Calculated properties

HSE06 with spin-orbit coupling where it matters, over all directions gives Bi3SbO7 (space group P-1) an electron effective mass of 0.99 m_e.
r²SCAN gives AuGaS<sub>2</sub> (space group P3m1) a calculated smallest direct band-gap energy E<sub>g</sub>,dir of 1.03 eV.